First-principles data

tetragonal Co5AlCu (I4mm) was studied in PBEsol, where its magnetization M equals 0.94 μB per atom.
Within HSE06, ScInTeS5 (P1) is found to have a calculated band-gap energy of 2.43 eV.
Within SOGGA11, monoclinic Zr2Co2Cu (C2/c) (remark: doubtful: it includes the strain energy of another functional's geometry) is found to have an E_form of -0.28 eV/atom.
BaCuO2 (P4/nmm) was studied in r2SCAN, where its V/N equals 14.8 A^3/atom.
monoclinic WCo4Pd4 (Cm) was studied in HSE06 (remark: doubtful: it includes the strain energy of another functional's geometry), where its E_form equals -0.05 eV/atom.
tetragonal Ta5Pd (P4/mmm) was studied in PET-OMAD-S (machine-learned potential), where its E_form equals -0.10 eV/atom.
CuPbH6 (R-3m) was studied in PET-OMat-S (machine-learned potential), where its E_form equals 0.45 eV/atom.
Within HSE06, monoclinic In4CuO7 (C2/m) (at 16 GPa) is found to have a V/N of 10.9 A^3/atom.